Computed values

Formula & Symmetry & Case & Theory & Result \\
\hline
Te2GeO6 & P2_1/c & (010) surface, 10.3 Å thin film & PBEsol & ionization potential 6.85 eV \\
Zn2HgMg2Te5 & R3m & (11-20) surface, 9.1 Å thin film & RPBE & electron affinity 3.51 eV \\
ThCr2Si2-type Rh2BaAs2 & I4/mmm & (101) surface, 3.8 Å thin film & PBEsol & surface energy 1.08 J/m2 \\
zinc-blende InAs & F-43m & neutral arsenic on the indium site, supercell size: 32 atoms, chemical potential limit: In-rich & SevenNet-0+D3(BJ) (machine-learned potential) & formation energy 1.36 eV \\